Computed values

Calculations on LaRh₆In₅(010) surface (Cmmm) (t_film = 6.8 Å) with HSE yield a calculated bandgap energy of 0.00 eV.